DFT results

Within r2SCAN on r2SCAN+rVV10 geometries, the reaction Hf-O + H2 → Hf-H + H-O of one molecule with one Hf-O bond in a-HfSiO4 (at the bond with the lowest transition state found) (remark: barely checked against measurements; a learned potential made the glass; probably about 0.2 eV too low, to judge by coupled cluster on molecules; the search is unsure in glasses with a metal; the attacked bond doesn't fully break) is found to have an energy barrier relative to the most stable pre-reaction complex at the bond of 1.01 eV. The reaction GeH4(g) + H* → GeH3* + H2(g) (exchange with a surface group; the molecule's Ge atom gives one of its own H atoms to the leaving group, and takes the surface's) at a surface Si atom on (111) face of silicon capped with hydrogen atoms (1.15 nm² cell) was studied in RPBE//r2SCAN+rVV10 (remark: not checked against measurements; the saddle covers only part of the step), where its activation barrier from the adsorbed state equals 1.98 eV, its ETS − E(separated reactants) equals 2.07 eV, its reverse activation barrier measured from the adsorbed final state equals 2.13 eV and its energetic span of the reaction path, desorption included (largest rise from any state to a later one) equals 2.07 eV. The reaction Mo(CO)6 → Mo(CO)5* + CO on low-cristobalite SiO2(101) carrying 4.9 surface-bound Cl per nm² (1.63 nm² cell) was studied in ωB97M-V//r2SCAN+rVV10 (remark: r2SCAN+rVV10 missed its lab check on barriers), where its Ea from the adsorbed state equals 1.38 eV and its energy of the transition state with respect to the separated reactants equals 0.86 eV. Within HSE06-D3(BJ)//r2SCAN+rVV10, the reaction H(g) + Cl* → HCl(g) (abstraction by a radical) at a surface Si atom at a step's edge on H-covered 4H-SiC(000-1) with bilayer steps, apart from the reacting sites (a neighbouring Si bears H, 2.62 nm² cell) (remark: r2SCAN+rVV10 missed its lab check on barriers) is found to have an activation barrier from the adsorbed state of 0.57 eV, an ETS − E(separated reactants) of 0.52 eV, a reverse activation barrier measured from the adsorbed final state of 0.34 eV and an energetic span of the reaction path, desorption included (largest rise from any state to a later one) of 0.57 eV. The etch step (*Ge)3GeH + HCl(g) → (*Ge)3GeCl + H2(g) (HCl replacing H) on Ge(111) with a single hydrogen atom chemisorbed on each first-layer germanium atom (1.25 nm² cell) was studied in rev-vdW-DF2//r2SCAN+rVV10 (remark: r2SCAN+rVV10 missed its lab check on barriers), where its energy barrier from the adsorbed reactants to the transition state equals 1.04 eV, its energy of the transition state with respect to the infinitely separated reactants equals 0.88 eV, its E(TS) − E(adsorbed products) equals 1.71 eV and its overall reaction barrier, taken as the greatest climb from any state to a later one on the energy profile including desorption equals 1.04 eV. Within HSE06-D3(BJ)//r2SCAN+rVV10, the reaction SiHCl3(g) → SiCl3* + H* (dissociative adsorption) at the two atoms of one dimer (bare Ge and bare Ge) on otherwise H-saturated Si(001)(2×1) (2.36 nm² cell) (remark: r2SCAN+rVV10 missed its lab check on barriers) is found to have an activation barrier from the adsorbed state of 0.57 eV, an ETS − E(separated reactants) of 0.03 eV, an Ea,rev of 2.22 eV and a max(Ej − Ei) over all states i and later states j of the reaction path of 0.57 eV. The reaction WF6 → WF5* + F* (opening one of the surface's Si-N bonds) on amorphous Si3N4, surface groups: 4.3 NH2/nm² + 4.3 NH/nm² (1.16 nm² cell) was studied in rev-vdW-DF2//r2SCAN+rVV10 (remark: r2SCAN+rVV10 missed its lab check on barriers; a higher saddle may lie on the way; an unconfirmed saddle; its edge-sharing tetrahedra may be unusually reactive; one patch of a glass that a learned potential made; the adsorbed molecule has a nearly broken bond; the slab has a lower form), where its Ea from the adsorbed state equals 0.73 eV. The reaction O-Hf(MeCp)2(OMe)* + H2O → O-Hf(MeCp)2(OH)* + MeOH (co-reactant's ligand exchange; following O-H* + Hf(MeCp)2Me(OMe) → O-Hf(MeCp)2(OMe)* + CH4; the grafted Hf is bonded to one O of the surface) on hydroxylated monoclinic HfO2(-111), with 2.3 terminal OH and 2.3 bridging OH per nm² (1.31 nm² cell) was studied in r2SCAN+rVV10 (remark: this method missed its lab check on barriers; a higher saddle may lie on the way; the barrier may be largely the molecule's release from another site), where its activation barrier from the adsorbed state equals 1.63 eV, its ETS − E(separated reactants) equals 0.35 eV and its reverse activation barrier measured from the adsorbed final state equals 0.93 eV. Within r2SCAN+rVV10, the reaction Al-O + NH3 → Al-NH2 + H-O of one molecule with one Al-O bond in amorphous Zr2Al2O7 (at one 1.79 Å bond picked for a low product, with the attacked Al bonded to 4 O, and the leaving O to 2 Al and 1 Zr at angles of 112° and 135° to the bond) (remark: barely checked against measurements; a learned potential made the glass; other bonds change too; probably about 0.2 eV too low, to judge by coupled cluster on molecules; the search is unsure in glasses with a metal; includes the molecule's move from another atom, where it may react more easily; the attacked bond doesn't fully break) is found to have an energy barrier relative to the most stable pre-reaction complex at the bond of 1.00 eV. Within HSE06-D3(BJ)//r2SCAN+rVV10, the reaction Ta(NMe2)5 → Ta(NMe2)4* + NMe2* (with further changes of bonds; Ta(NMe2)5 = pentakis(dimethylamido)tantalum) on Cu2O(100) with 5.6 bridging OH/nm² (model of native copper oxide) (1.43 nm² cell) (remark: r2SCAN+rVV10 missed its lab check on barriers; the saddle may be that of another motion) is found to have an Ea from the adsorbed state of 0.67 eV and an energy of the transition state with respect to the separated reactants of -0.64 eV. The reaction SiCl4 → SiCl3* + Cl* (dissociative adsorption) on adsorbate-free Mo(110) (1.12 nm² cell) was studied in r2SCAN+rVV10 (remark: this method missed its lab check on barriers), where its activation barrier from the adsorbed state equals 0.06 eV, its ETS − E(separated reactants) equals -0.71 eV and its max(Ej − Ei) over all states i and later states j of the reaction path equals 0.06 eV. Within RPBE//r2SCAN+rVV10, the reaction N-AlMe(OiPr)* + NH2 → N-Al(OiPr)(CH2)* + NH3 (hydrogen abstraction by a radical; following N-H* + AlMe2(OiPr) → N-AlMe(OiPr)* + CH4; the grafted Al is bonded to one N and one NH2 of the surface) on AlN(10-10) with NH2 and H coadsorbed on all surface Al and N sites, respectively (one per site) (0.93 nm² cell) (remark: not checked against measurements) is found to have an Ea (from the adsorbed state) of 0.17 eV, a barrier height measured from the separated reactants of 0.17 eV, an E(TS) − E(adsorbed products) of 0.66 eV and an overall barrier for reaction and desorption, taken as the largest uphill energy difference from any earlier to any later state of 0.17 eV. The etch step HBr(g) → Br (on 4 Nb) + H (on 3 Nb) (HBr breaking its H-Br bond) on clean (110) surface of niobium (1.23 nm² cell) was studied in r2SCAN+rVV10 (remark: not checked against measurements; no saddle was found), where its barrier height measured from the initial state of the reaction path equals 0.00 eV. Within RPBE//r2SCAN+rVV10, the reaction Mg(C5H5)2(g) + H* → MgC5H5* + C5H6(g) (exchange with a surface group; the molecule's C atom bonds to the surface group's H atom, and the rest of the molecule stays on the surface) at a surface N adatom on GaN(0001)-2×2, N adatom structure, H-covered (1.05 nm² cell) (remark: not checked against measurements; the saddle covers only part of the step) is found to have an activation barrier from the adsorbed state of 1.30 eV, an ETS − E(separated reactants) of 1.94 eV, a reverse barrier (from the adsorbed state) of 0.51 eV and an energetic span of the reaction path, desorption included (largest rise from any state to a later one) of 1.94 eV. The ligand transfer F* + SiCl2(CH3)2 → Cl* + SiFCl(CH3)2, which hands Cl to a top Zn atom (originally bonded to 5 F) on (110) ZnF2 surface (1.65 nm² cell) was studied in RPBE//r2SCAN+rVV10 (remark: r2SCAN+rVV10 missed its lab check on barriers), where its intrinsic activation energy (relative to the adsorbed reactant) equals 0.86 eV, its ETS − E_separated reactants equals 0.99 eV, its reverse reaction barrier with the products still adsorbed equals 0.69 eV and its effective barrier including desorption, defined as the largest rise from any state to a later state equals 0.99 eV. Within r2SCAN+rVV10, the reaction Ga(C2H5)3(g) → Ga(C2H5)2* + C2H5* (dissociative adsorption) at the two atoms of one dimer (bare As and bare As) on clean GaAs(001)-β2(2×4) (the dimer is a top one, 2.55 nm² cell) (remark: this method missed its lab check on barriers) is found to have an activation barrier from the adsorbed state of 1.17 eV, an ETS − E(separated reactants) of 0.24 eV, an Ea,rev of 1.93 eV and a max(Ej − Ei) over all states i and later states j of the reaction path of 1.17 eV.